First-principles data

Compound & System & Method & Remark & Preferred charge state for a Fermi level at the Si valence-band edge [e] & Stable charge state with the Fermi level at the conduction band minimum of Si [e] \\
\hline
Si vacancy defect near the (001) Si/Si4O5N2 interface & 1.0 Å on the silicon side of interface no. 1 & TASK & one site in one model; shallow levels aren't counted & 1 & 0.00 \\
near-interface H interstitial in SiO2/Si(110) & d = 0.3 Å into Si from interface 1, 1-fold Si coordination for q = +1, 1-fold for q = -1 & HISS & one site in one model; shallow levels aren't counted & 1 & -1 \\
near-interface H interstitial in Si2N2O/Si(001) & d = 1.3 Å into Si from interface 2, 2-fold Si coordination for q = +1, 1-fold for q = -1 & r²SCAN & one site in one model; shallow levels aren't counted & 1 & -1 \\
a Si vacancy near the interface of HfO2 on Si(001) & 4.6 Å into the Si from interface 2, the lower (001) face of Si against HfO2, at a site bonded to 4 Si & r²SCAN & one site in one model; shallow levels aren't counted; a nearby site is lower; a lower state of another sort isn't counted; the defect moves or rebonds away from this site & 0.00 & -1 \\